According to PET-OMATPES, in a cluster expansion on structures that the potential relaxed and DFT didn't, Co3GaGe2 (#191) (pair: Ga Ge) has an order–disorder temperature TOD from a cluster expansion (CE) of ML-potential energies of 1040 K, an anti-site defect concentration at T = 1000 K (MLIP-trained CE) of 25.4 % and an E_ord (MLIP-CE) of 28 meV/atom.